Relaxed structures from a DFT study of the etch step (*O)3Si(OH) + HF(g) + HF(g) → (*O)3SiF + HF(g) + H2O(g) (HF replacing OH, with a second HF as the proton's relay) on amorphous SiO2 with 1.4 free OH per nm²

They can include metastable forms, forms that only their symmetry keeps from distorting, and reference structures, such as a clean host or a free molecule. Many lattices were held, and may come from another functional. Learned potentials proposed many of the starting structures, and made any amorphous part.

A slab (2 F, 10 H, 58 O and 29 Si atoms), relaxed in r2SCAN+rVV10 with the first 34 atoms held:
99
Lattice="12.0481 0 0 -0.1842 12.0409 0 0 0 27.5" pbc="T T F"
H 6.495 8.504 6
H 1.397 2.37 6.221
H 5.891 4.253 6.189
H 11.44 11.547 6.235
O 0.269 11.591 6.618
O 0.771 2.226 6.933
O 8.161 3.645 7.092
H 10.633 4.226 7.212
Si 6.606 3.958 7.436
Si 6.571 8.685 7.449
Si 0.771 0.764 7.654
O 7.192 10.182 7.743
H 2.94 4.14 7.884
Si 9.444 3.98 8.027
O 5.941 2.668 8.148
O 7.549 7.546 8.092
O 5.076 8.57 8.086
O 2.237 0.405 8.21
O 6.488 5.182 8.481
O 9.145 0.083 8.704
O 11.695 0.874 8.784
O 9.067 5.368 8.81
O 3.884 10.753 8.875
O 9.703 2.679 8.951
Si 7.654 6.183 8.968
Si 7.948 10.878 9
Si 3.326 0.06 9.347
Si 10.2 1.178 9.301
Si 4.285 9.267 9.312
O 8.806 9.659 9.647
O 2.968 8.441 9.835
O 6.863 11.426 10.101
O 5.329 9.28 10.562
O 2.308 11.819 10.685
Si 3.075 4.286 9.36
O 3.155 5.879 9.515
O 4.481 1.132 9.641
Si 5.381 2.453 9.632
O 4.442 3.692 10.035
O 1.85 3.616 10.196
O 7.36 6.4 10.543
O 6.702 2.338 10.577
Si 2.867 7.028 10.591
O 10.373 1.06 10.879
O 1.394 6.749 11.209
Si 9.118 9.476 11.255
O 9.143 3.205 11.583
O 10.561 10.091 11.602
O 11.818 3.187 11.702
Si 1.388 3.326 11.734
O 4.082 7.114 11.671
Si 7.044 11.557 11.702
Si 7.724 2.484 11.79
O 8.999 7.956 11.762
Si 10.499 2.312 11.91
Si 7.7 7.001 12.011
Si 5.021 8.419 11.958
Si 1.985 0.285 12.15
O 7.973 10.311 12.08
O 8.159 0.868 12.217
O 2.055 1.923 12.237
O 0.259 11.901 12.415
O 6.435 7.893 12.514
O 5.74 11.876 12.604
O 1.753 4.626 12.661
Si 1.146 6.16 12.714
Si 11.27 10.752 12.912
O 4.251 9.383 12.992
O 6.976 3.068 13.056
O 7.997 5.867 13.116
O 10.356 1.653 13.347
O 11.673 6.1 13.271
O 2.747 11.616 13.256
O 1.857 7.333 13.611
O 0.125 9.593 13.584
Si 9.159 0.567 13.878
O 10.036 11.33 13.852
Si 3.51 10.396 14.017
Si 6.145 0.035 14.267
Si 1.094 8.562 14.393
O 7.563 11.628 14.397
Si 7.294 2.715 14.617
Si 8.165 5.704 14.748
H 7.986 10.059 14.658
F 8.212 9.148 14.844
O 6.093 1.579 14.863
O 8.633 1.814 14.905
Si 11.342 6.282 14.892
O 2.379 9.526 14.854
O 4.751 11.141 14.853
O 9.734 6.055 15.056
O 7.644 4.184 15.216
O -0.003 7.735 15.311
H 7.396 7.633 15.49
O 7.197 6.687 15.565
H 9.897 2.574 15.65
O 0.07 5.179 15.767
H 11.653 4.343 15.933
F 10.613 2.916 16.175
